* polar orthorhombic (Pca21) ZrO2, (011)-oriented film, -2% biaxial strain: r²SCAN+rVV10 mean BEC of Zr 5.38 e, mean BEC of O -2.69 e